With r2SCAN meta-GGA, we obtain for CsK2CdF5 (space group Immm) an arithmetic mean of the Voigt and Reuss shear moduli of 17.52 GPa, an E_VRH of 45.91 GPa, a νH of 0.310, a longitudinal sound velocity vl (polycrystalline) of 4.014 km s⁻¹, a speed of sound (shear waves, polycrystal) of 2.104 km s⁻¹ and an elastic-constant Debye temperature TD of 260.2 K.
With PET-OMAD-S (machine-learned potential), we obtain for a Zn dopant on a Cu site (Zn_Cu) in tetragonal AlCu2InS4 (space group I-42m) (1 out of 8) a ΔE_sub of -0.17 eV.
Calculations on a Ta dopant on a U site (Ta_U) in tetragonal Cs2S4U (space group I4/mmm) (1 out of 5) with HSE06 hybrid DFT yield a largest on-site spin moment of 0.114 μB.
Calculations on a (11-20)-oriented hexagonal CMoNbRu surface (space group P-6m2) (slab thickness = 6.0 Å) with r2SCAN+D3(BJ)-ATM yield an E_vac − EF of 4.05 eV.
Calculations on monoclinic Co5NbRu4Ta2 (space group Pm) with r2SCAN meta-GGA yield a mean density of states in a window of roughly ±0.4 eV centred on EF of 0.964 states/eV per atom.
Calculations on monoclinic Ag2Al (space group C2/c) with r2SCAN meta-GGA yield a ΔEf of -0.05 eV/atom.
With PBEsol+DMFT, we obtain for cubic NbO6Sr2Ta (space group Fm-3m) a highest long-lived on-site d-electron moment in the paramagnetic (PM) phase of 0.314 μB, an instantaneous d-shell moment (maximum over sites) of 1.565 μB and a ratio of the quasiparticle effective mass to the band mass of 1.237.
With PET-OMat-S (machine-learned potential), we obtain for a (010)-oriented orthorhombic Mo4TaTi surface (space group Cmmm) (slab thickness = 14.3 Å) a specific surface energy of 3.57 J/m2.